Task: estimate the HSE06 result for the (11-20) surface of NaBiS2 [R-3m] (4.1 Å film).
Answer: ionization energy 5.5 eV

Q: What does PBE give for the (10-10) surface of hcp Al [P63/mmc] (9.8 Å film)?
A: The density of states N(E) averaged over approximately EF ± 0.4 eV is 0.468 states/eV per atom.